Formula; Symmetry; Case; Method; Remark; Result
baddeleyite-type hafnia; -; Ca substituting for Hf neighboring an O vacancy, O site with Hf coordination number 3 and average bond distance 2.08 Å, supercell moment 1 μB for charge -1, 0 μB for charge -2, metastable atomic arrangement for charge -2; DFT-r2SCAN; such energies were too low in their lab check; vertical photoionization energy (electron release from charge -2) 1.24 eV
HfZrO4; Pc; W on Hf's site next to interstitial H, net spin 1 μB at charge -2 and 0 μB at charge -3, in a metastable form at charge -3; DD-r²SCAN; such values missed their lab check; vertical photoionization energy (electron release from charge -3) 1.38 eV